Al substituting for Pt in PtAu2Cu4 (I4/mmm) (1 in 4) was studied in SOGGA, where its density of states within about 0.4 eV of the Fermi level equals 0.344 states/eV per atom.

The point defect Ga_Sn (site 1 of 3) in Sn₃Sb₄ (C2/m, No. 12) (1/18 substitution) was studied in DFT-PBEsol, where its density of states within about 0.4 eV of the Fermi level equals 0.400 states/eV per atom.

Within DFT-HSE06, a neutral C interstitial in Sc2CoNiGa10 (P4/mmm) (28-atom cell) is found to have a density of states within about 0.4 eV of the Fermi level of 0.262 states/eV per atom.

Within DFT-PBEsol, a neutral Au-on-Pd antisite in Ba3Pd4Au4 (I-42m) (33-atom cell) (remark: doubtful: the average over energy may be far from the value at the Fermi level itself, and can even change the other way) is found to have a density of states within about 0.4 eV of the Fermi level of 0.234 states/eV per atom.

The point defect Vac_Si⁰ (9-fold site) in La₂PtSi₂ (C2/m, No. 12) (periodic cell with 30 atoms) was studied in DFT-HSE06, where its density of states within about 0.4 eV of the Fermi level equals 0.512 states/eV per atom.

Within DFT-HSE06, In substituting for Sn in TiPt6Sn (P4/mmm) (1 in 4) is found to have a density of states within about 0.4 eV of the Fermi level of 0.295 states/eV per atom.

Within rev-vdW-DF2, the point defect Vac_Te⁰ in Zr₃SSe₄Te (P3m1, No. 156) (periodic cell with 36 atoms) is found to have a density of states within about 0.4 eV of the Fermi level of 0.303 states/eV per atom.

Within DFT-HSE06, the point defect Sb_As (site 3 of 3) in Sr₂PdNi₃As₄ (P4̄m2, No. 115) (12.5% Sb substitution) is found to have a density of states within about 0.4 eV of the Fermi level of 0.412 states/eV per atom.

Within WC, hexagonal Pd₂Ge is found to have a density of states within about 0.4 eV of the Fermi level of 0.245 states/eV per atom.

The point defect Cd_Ag in CuAl2-type AgIn₂ (12.5% Cd substitution) was studied in vdW-DF2, where its density of states within about 0.4 eV of the Fermi level equals 0.511 states/eV per atom.

Within DFT-r2SCAN, Ru substituting for Rh in C15 LuRh2 (Fd-3m) (1 in 16) is found to have a density of states within about 0.4 eV of the Fermi level of 0.704 states/eV per atom.

The point defect Fe_Mn in MnNi₇ (Fm3̄m, No. 225) (1/4 substitution) was studied in DFT-r2SCAN, where its density of states within about 0.4 eV of the Fermi level equals 0.912 states/eV per atom, its spin polarisation near the Fermi level equals -66.80 %, its net spin moment of the cell equals 33.52 μB and its largest spin moment on one atom equals 3.601 μB.

Hf7ZrN8 (P-1) was studied in LDA (VWN), where its density of states within about 0.4 eV of the Fermi level equals 0.316 states/eV per atom.

Pd₄Au₂Cu₅ (C2/m, No. 12) was studied in r2SCAN+SOC, where its density of states within about 0.4 eV of the Fermi level equals 0.388 states/eV per atom.

Mo substituting for Y (site 2 of 2) in YSi3 (I4/mmm) (25% Mo) was studied in optB88-vdW, where its density of states within about 0.4 eV of the Fermi level equals 0.410 states/eV per atom.

Zr2Co3Si4 (Cmce) was studied in DFT-PBEsol, where its density of states within about 0.4 eV of the Fermi level equals 0.555 states/eV per atom.

Within SOGGA, As substituting for Si in LaAg2Si2 (I4/mmm) (1 in 10) is found to have a density of states within about 0.4 eV of the Fermi level of 0.263 states/eV per atom.

Sc₅Al₃ (C2/m, No. 12) was studied in HISS, where its density of states within about 0.4 eV of the Fermi level equals 0.579 states/eV per atom.

The point defect Pt_Pd (site 2 of 3) in Y₂Pd₄GaSn₃ (C222, No. 21) (1/12 substitution) was studied in r2SCAN+SOC, where its density of states within about 0.4 eV of the Fermi level equals 0.473 states/eV per atom.

The point defect Ta_Hf in Hf₃Ti₃GeSi₂ (P31m, No. 157) (1/9 substitution) was studied in MVS, where its density of states within about 0.4 eV of the Fermi level equals 0.462 states/eV per atom.

Within r2SCAN+rVV10, the point defect Ni_Pt (site 1 of 5) in VPt₁₄Zn (P4/mmm, No. 123) (1/28 substitution) is found to have a density of states within about 0.4 eV of the Fermi level of 1.010 states/eV per atom, a spin polarisation near the Fermi level of -0.05 %, a net spin moment of the cell of 2.642 μB and a largest spin moment on one atom of 1.051 μB.

Within DFT-r2SCAN, Pd₇PtGe₄Si₄ (Cm, No. 8) (close dopant pair) is found to have a density of states within about 0.4 eV of the Fermi level of 0.248 states/eV per atom and an interaction energy of the pair (negative for attraction) of -0.065 eV.

Au5Cu3Sn8 (P-3m1) was studied in DFT-HSE06, where its density of states within about 0.4 eV of the Fermi level equals 0.300 states/eV per atom.

LaCoNi (P-6m2) was studied in vdW-DF2, where its density of states within about 0.4 eV of the Fermi level equals 1.290 states/eV per atom.

Mg substituting for Sn in BaNi2SnSb (P4/nmm) (10% Mg) was studied in DFT-PBEsol, where its density of states within about 0.4 eV of the Fermi level equals 0.726 states/eV per atom.

Within DFT-PBEsol, the point defect In_Ti⁰ in InMnTiS₃ (Cmcm, No. 63) (periodic cell with 36 atoms) (remark: not the ground state) is found to have a density of states within about 0.4 eV of the Fermi level of 0.531 states/eV per atom, a spin polarisation near the Fermi level of -29.37 %, a net spin moment of the cell of 16.81 μB and a largest spin moment on one atom of 2.865 μB.

Within DFT-PBEsol, the point defect Al_Ru in B2 TiRu (1/16 substitution) is found to have a density of states within about 0.4 eV of the Fermi level of 0.361 states/eV per atom.

The point defect Hᵢ⁰ in Ba₂Pd₃Ga₄Sn (C222, No. 21) (periodic cell with 30 atoms) was studied in DFT-HSE06, where its density of states within about 0.4 eV of the Fermi level equals 0.401 states/eV per atom.

Within DFT-r2SCAN, Zr substituting for Hf in HfMoGe (P31m) (1 in 9) is found to have a density of states within about 0.4 eV of the Fermi level of 0.834 states/eV per atom.

PtS₂ (Pnnm, No. 58) was studied in DFT-r2SCAN, where its density of states within about 0.4 eV of the Fermi level equals 0.454 states/eV per atom.

Within r2SCAN+SOC, Y₂IrRh (P4/mmm, No. 123) is found to have a density of states within about 0.4 eV of the Fermi level of 0.402 states/eV per atom.

Cl substituting for C in Hf3CSb (Cmcm) (1 in 6) was studied in r2SCAN+D3(BJ)-ATM, where its density of states within about 0.4 eV of the Fermi level equals 0.373 states/eV per atom.